Calculated properties

We ran DFT-PBEsol on W₃MoO₁₂ (I4mm, no. 107) (biaxially strained by -2.4% in the (001) plane) (remark: doubtful) and found that its effective mass of electrons is 0.23 m_0. We ran PW91 on Sc2InGaO6 (R3) (+0.5% biaxial strain in the (0001) plane) (remark: doubtful) and found that its direction-averaged hole mass m_h (harmonic mean) is 2.658 m_0. We ran DFT-PBEsol on KAuS (Cmcm, no. 63) (uniaxially strained by -2.4% along [001]) and found that its direction-averaged hole mass m_h (harmonic mean) is 0.831 m_0. When BiRuO₃ (R3c, no. 161) is calculated with SevenNet-l3i5 (machine-learned potential), the c44 is 54.85 GPa, the VRH Poisson's ratio is 0.369, the longitudinal acoustic velocity (polycrystalline average) is 4.537 km/s, the polycrystalline shear wave velocity is 2.066 km/s and the θ_D^el is 296.3 K. We ran DFT-PBEsol on TaZrSi₂ (R3̄m, no. 166) (biaxially strained by +1% in the (0001) plane) and found that its theoretical band gap E_g is 0.0 eV. When TiSnSe2Te2 (Pm) is calculated with PBE+D3(BJ), the atomic volume is 27 Å³/atom. When Ga₂BP₃ (Imm2, no. 44) (biaxially strained by -1.5% in the (001) plane) is calculated with HSE06@PBE, the theoretical smallest valence-to-conduction band gap at the same k-point is 1.885 eV. When a 2D sheet of TaMoSeTe₃ is calculated with DFT-PBEsol (remark: doubtful), the work function Φ is 4.9 eV.